We ran SCAN+rVV10 on a 2D form of Sb₂SeTe₂ (C2/m) (1 layer) and found that its IP is 5.18 eV.
When Hf substituting for La in Sr2La2O5 (Cmce) (1 in 8) is calculated with TM, the net spin magnetisation per cell is 1 Bohr magnetons and the maximum local spin moment is 0.255 Bohr magnetons.
We ran r2SCAN+rVV10 on Nb-site Se in fergusonite LaNbO₄ (1 in 4) and found that its substitutional energy is 8.78 eV.
When the CrGa₂Sb₂ (010) surface (Ibam) (11.7 Å film) is calculated with DFT (LDA) (remark: doubtful), the degree of spin polarisation around EF is 39.77 %.
When a neutral W vacancy defect in UWB₄ (Cmmm) (24-atom cell) is calculated with HISS, the near-Fermi-level density of states (DOS, window half-width ≈ 0.4 eV) is 0.159 states/eV per atom, the degree of spin polarisation around EF is 9.50 % and the maximum local spin moment is 1.729 Bohr magnetons.
We ran DFT-r2SCAN on the neutral N self-interstitial in Zr₄Mo₄CN₇ (Pm) (32-atom cell) and found that its maximum atomic displacement in the host lattice is 0.349 Å.
We ran WC on the SrPt₂GaAl (100) surface (I-4m2) (8.4 Å film) (remark: doubtful: it includes the strain energy of another functional's geometry) and found that its specific surface energy is 1.26 J/m2.
When CsNaMgO2 (C2/c) is calculated with DFT-HSE06, the computed Eg (direct) is 4.688 eV.
We ran HISS on the Sc₂InAlN₄ (110) surface (P4mm) (6.7 Å film) and found that its computed band gap is 2.61 eV.
When Ca-site Bi in alpha-PbO2-type CaCl₂ (1 in 8) is calculated with DFT-PBEsol, the net spin magnetisation per cell is 1 Bohr magnetons and the maximum local spin moment is 0.404 Bohr magnetons.
We ran DFT-PBEsol on LaPdGa2Al4 (P4/mmm) (remark: doubtful) and found that its near-Fermi-level density of states (DOS, window half-width ≈ 0.4 eV) is 0.224 states/eV per atom.
We ran DFT-PBEsol on a (010) film of MnCr2TaO8 (about 10 Å thick (on the ordered crystal's own axes), with Se for the outermost O) and found that its avg. NN distance rNN is 1.956 Å, its thickness between the outermost atoms is 10.63 Å and its distance from a substituted site to the nearest host atom in the film is 2.423 Å.
When a neutral Rh vacancy defect (5-fold site) in La₂Rh₃GaSi₄ (P-4m2) (30-atom cell) is calculated with DFT-PBEsol, the near-Fermi-level density of states (DOS, window half-width ≈ 0.4 eV) is 0.504 states/eV per atom.
We ran r2SCAN+rVV10 on Pd substituting for Au in FeAuSb4 (P21/c) (1 in 4) and found that its near-Fermi-level density of states (DOS, window half-width ≈ 0.4 eV) is 0.501 states/eV per atom.
When the VRu₃ (111) surface (Pm-3m) (8.7 Å film) is calculated with PET-OMat-S (machine-learned potential), the specific surface energy is 2.09 J/m2.
We ran DFT-PBEsol on a neutral Be-on-Te antisite defect in BeZnTe₂ (P-4m2) (32-atom cell) (remark: doubtful: the moment doesn't fit the electron count, so bands are partly filled on this k-mesh) and found that its net spin magnetisation per cell is 1.853 Bohr magnetons and its maximum local spin moment is 0.372 Bohr magnetons.
We ran MS-B86bl on the Y₅SiSe₅ (100) surface (C2/m) (18.2 Å film) (remark: doubtful: it includes the strain energy of another functional's geometry) and found that its specific surface energy is 1.10 J/m2.
When Bi-site In in Sr₃Pd₄Bi₂Sb₂ (P-3m1) (1 in 8) is calculated with DFT-r2SCAN, the substitutional energy is -0.37 eV.
We ran DFT-r2SCAN on Fe₂BiSb₃F₁₆ (Cm) and found that its net magnetic moment μ is 0.36 μB per atom.
When a (110)-oriented film of ZrAuGa (about 13 Å thick) is calculated with DFT-PBEsol, the work function φ is 4.01 eV.
When the MnCo₂ (010) surface (Cmcm) (19.0 Å film) is calculated with mBEEF (remark: doubtful), the work function φ is 4.54 eV.
We ran DFT (LDA) on Mg₄Au₂Sn (R-3m) and found that its near-Fermi-level density of states (DOS, window half-width ≈ 0.4 eV) is 0.326 states/eV per atom.
When the neutral Al self-interstitial in MgPtAl (Pnma) (24-atom cell, from the pure elements) is calculated with DFT-PBEsol, the formation energy is 1.77 eV.
We ran DFT-PBEsol on In substituting for Sn in Rh3Sn (Pm-3m) (1 in 8) and found that its substitutional energy is 0.57 eV.
We ran DFT-PBEsol on the AuAl (100) surface (I4/mcm) (13.1 Å film) and found that its work function φ is 4.22 eV.
We ran DFT-r2SCAN on Ta2MoCo9 (P4/mmm) and found that its near-Fermi-level density of states (DOS, window half-width ≈ 0.4 eV) is 0.784 states/eV per atom.
When the (11-20) surface of LiBa2CuP2 (P-6m2) (6.4 Å film) is calculated with DFT-HSE06, the computed band gap is 1.15 eV.
When InSnSe₃ (P-1) is calculated with DFT-PBEsol, the near-Fermi-level density of states (DOS, window half-width ≈ 0.2 eV) is 0.261 states/eV per atom, the GH is 12.28 GPa, the modulus of elasticity (Hill average) is 31.61 GPa, the isotropic Poisson ratio (VRH) is 0.287, the polycrystalline P-wave velocity is 2.686 km s⁻¹ and the transverse sound velocity vt of the polycrystalline aggregate is 1.469 km s⁻¹.
When the In₅PAs₂Sb₂ (100) surface (Imm2) (8.8 Å film) is calculated with DFT (LDA), the IP is 4.95 eV.
When Mg-site vanadium in rocksalt MgSe (1 in 16) is calculated with DFT-PBEsol, the net spin magnetisation per cell is 2.999 Bohr magnetons and the maximum local spin moment is 2.524 Bohr magnetons.
When the B2 ScCo (110) surface (10.9 Å film) is calculated with DFT (LDA) (remark: doubtful: it includes the strain energy of another functional's geometry), the specific surface energy is 2.10 J/m2.
We ran r2SCAN+rVV10 on Ni₅Ru₃ (Amm2) and found that its computed band gap is 0.00 eV.